Calculated properties

Compound; Method; Remark; Adsorption energy relative to the free atom (negative = bound) [eV]
a single Si adatom on Ru(0001); GGA-PBEsol; not checked against measurements; -6.010
a single Ti adatom on Cu(111) under 1.5% of biaxial tension; r2SCAN+rVV10; this method missed its lab check on metal adatoms; -3.420
one adsorbed Co atom on an Ta(110) substrate; r2SCAN+rVV10; "this method missed its lab check on metal adatoms; functionals disagree on its spin"; -4.680
a single Co adatom on one layer of pseudomorphic Ag on Mo(110); RPBE; "the same calculation in r2SCAN+rVV10 missed its lab check on metal adatoms; the clean slab's structure differs between functionals; the added element's arrangement is assumed"; -2.137